Calculated properties

With DFT (r2SCAN), we obtain for AlRh3O6 [R3] a total magnetic moment per atom of 0.00 μ_B/atom.
Calculations on ScFe6Si6 [P6/mmm] with DFT-PBEsol yield a volume per atom of 11.9 Å³ per atom.
With DFT (r2SCAN), we obtain for Co7NiSi16 [Fm-3m] a volumetric mass density of 5.08 g/cm3, a decomposition energy (negative if stable) of -1 meV per atom, an E_coh of 5.10 eV/atom and a total DOS at the Fermi energy of 0.31 per eV per atom.
Calculations on Ba9TiTa8O27 [P4/mmm] (plane: (0 0 1), along: 1 0 0) with DFT (r2SCAN) yield a (001)[100] ideal shear strength of 24.2 GPa and a shear strain corresponding to the ideal shear strength of 25 %.
Calculations on Mo2Mn4Zn3Ga2Al2B2 [Cmmm] with DFT (r2SCAN) yield a shear modulus of 79 GPa and a modulus of elasticity of 193 GPa.
With DFT (r2SCAN), we obtain for B2CO5 [Cmc21] a volume per atom of 7.3 Å³ per atom.
With r²SCAN+rVV10, we obtain for HgNbSe3 [P1] a volume per atom of 26.3 Å³ per atom.
Calculations on V2Sn [I4/mmm] with DFT (r2SCAN) yield a volumetric mass density of 7.43 g/cm3 and an E_coh of 4.37 eV/atom.
With DFT (r2SCAN), we obtain for Y2CuHfO6 [Pmc21] a volume per atom of 13.3 Å³ per atom.
Calculations on Sn5C [P2/m] with DFT (r2SCAN) yield a volume per atom of 32.1 Å³ per atom.
With DFT (r2SCAN), we obtain for V2AgAl [P4/mmm] a volumetric mass density of 6.51 g/cm3, an E_coh of 4.04 eV/atom and a total DOS at the Fermi energy of 0.44 per eV per atom.
Calculations on V7Se8 [P-3m1] with r²SCAN+D4 yield an E_f of -1.04 eV/atom.
Calculations on Ca4NiO5 [C2/m] with r²SCAN+U (remark: the magnetic order is undecided) yield a maximum local moment m_max of 1.72 μB, a magnetisation μ0M of 0.18 T and an energy change from FM to the most stable non-FM ordering of 0.0 meV per magnetic atom.
With r²SCAN+U, we obtain for a (10-17)-oriented surface of InCr2W2O3F9 [R32] (remark: may be polar) a specific surface energy of 1.10 J/m^2.
Calculations on Zn3GaN3 [R3m] with DFT (r2SCAN) yield a bulk elastic modulus of 161 GPa.
With DFT (r2SCAN), we obtain for NiSi3 [Pm-3m] a calculated band gap of 0.00 eV.
Calculations on LaMgGaTe4 [Ama2] with r²SCAN+rVV10 yield an E_f of -1.08 eV/atom.
With hybrid DFT (HSE06), we obtain for MnAl2O5 [C2/c] an E_f of -2.57 eV/atom.
With r²SCAN+rVV10, we obtain for CoSiTe4 [Cmcm] an E_f of -0.03 eV/atom.
With r²SCAN+rVV10, we obtain for BiAsS3 [P212121] a volume per atom of 24.3 Å³ per atom.
With DFT (r2SCAN), we obtain for Cu2ScAlCr8S16 [P-4m2] a volume per atom of 17.9 Å³ per atom.
With r²SCAN+rVV10, we obtain for Fr4Sr3CaBi4 [Pm] a total magnetic moment per atom of 0.00 μ_B/atom.
Calculations on CoGeNS2 [P4/mmm] with r²SCAN+rVV10 yield a maximum local moment m_max of 1.41 μB, a magnetisation μ0M of 0.00 T, an absolute value of the spin polarization at EF of 0.00 % and an energy change from FM to the most stable non-FM ordering of -13 meV per magnetic atom.
With PBEsol with the coupling to phonons, we obtain for Pd5B [P21/c] a Sommerfeld coefficient of 4.98 mJ/(mol K²).